compound	case	method	result
α-quartz SiO2(0001) with 9.7 geminal silanols per nm²	recoil ejection of H from the surface, outermost H atom with 1 H-O bond to the surface, 7.591 eV recoil along the outward surface normal, 1.44 nm² cell, 0 K, single trajectory	r²SCAN molecular dynamics	restoring force on H at 1.43 fs 2.80 eV/Å; restoring force on H at 2.99 fs 5.11 eV/Å; restoring force on H at 4.88 fs 4.63 eV/Å; restoring force on H at 7.6 fs 1.81 eV/Å; restoring force on H at 12.1 fs 0.49 eV/Å; restoring force on H at 17.94 fs 0.08 eV/Å
Si(111), with one H on each top Si atom, then modified (added HF: 2.6 per nm²)	recoil ejection of H from the surface, kick along the outward normal to the H atom, which has 1 H-Si bond to the surface and lies 1.44 Å below the highest atom, 1.15 nm² cell at 0 K, one trajectory after a recoil of 3.88 eV	r²SCAN molecular dynamics	restoring force on H at 2.07 fs 2.90 eV/Å; restoring force on H at 4.73 fs 2.52 eV/Å; restoring force on H at 8.63 fs 0.91 eV/Å; restoring force on H at 14.07 fs 0.39 eV/Å